Calculated properties

When the (11-20) surface of Sc4NiCu2Ga in R-3m (6.8 Å film) is calculated with GGA-PBEsol, the work function is 3.75 eV. When the (1 0 0) CoYSi surface in P4/nmm, no. 129 (5.9 Å thin film) is calculated with r²SCAN, the work function is 3.33 eV. When the (1 0 0) RuLaGe3 surface in I4mm, no. 107 (4.4 Å thin film) is calculated with BLYP, the work function is 3.81 eV. When the (1 0 0) Ru2YCP surface in Cmcm, no. 63 (5.6 Å thin film) is calculated with HSE03, the work function is 4.03 eV. We ran HSE on the (001) surface of ScGe3 in Cmcm (9.5 Å film) and found that its work function is 4.30 eV. When the (1 1 0) Co4FeMn5 surface in P4/mmm, no. 123 (7.9 Å thin film) is calculated with GGA-PBEsol (remark: doubtful), the work function is 4.85 eV. When the (1 0 0) AgCaSr surface in I4mm, no. 107 (9.5 Å thin film) is calculated with GGA-PBEsol, the work function is 3.08 eV. When a neutral Ga vacancy (next to 1 Ga, 2 S and 1 Se) in a sheet of Ga4TeSeS2 (32-atom cell) is calculated with GGA-PBEsol (remark: doubtful), the work function is 5.96 eV.